Computed values

| formula | system | theory | remark | mixing energy relative to isostructural Bi5SbTe9 and Bi5SbSe9 sheets [meV/atom] |
|---|---|---|---|---|
| Bi5SbTe2Se7 | sheet | HSE06 | doubtful: it includes the strain energy of another functional's geometry | 23.64 |